Computed values

Bi_S in Au3TaS2Te2 (space group Cmm2, orthorhombic) (-0.8% biaxial strain in the (010) plane (indexed on the ordered cell), 12.5% Bi doping) was studied in LDA, where its unit-cell edge length a equals 8.106 angstrom, its b-axis length equals 8.772 angstrom, its unit-cell edge length c equals 5.881 angstrom, its avg. dopant–NN distance (4 neighbors) equals 2.770 angstrom and its per-atom volume change ΔV/V0 equals 0.260 %.
Within GGA-PBEsol, W_Zr in ZrTiH4 (space group C2/m, monoclinic) (1 out of 4) is found to have a unit-cell edge length a of 5.556 angstrom, a b-axis length of 3.207 angstrom, a unit-cell edge length c of 5.533 angstrom, an avg. dopant–NN distance (8 neighbors) of 1.888 angstrom and a per-atom volume change ΔV/V0 of -3.192 %.
Within PBE+D3(BJ), S substituting for Se in Se (space group P3121) (1 in 27) is found to have a unit-cell edge length a of 4.145 angstrom, a unit-cell edge length c of 5.093 angstrom, an avg. dopant–NN distance (2 neighbors) of 2.273 angstrom and a per-atom volume change ΔV/V0 of -0.201 %.
La_Sr in cubic perovskite SrTiO3 (doped with 14.3% lanthanum) was studied in GGA-PBE, where its unit-cell edge length a equals 3.943 angstrom, its avg. dopant–NN distance (12 neighbors) equals 2.741 angstrom and its per-atom volume change ΔV/V0 equals 0.167 %.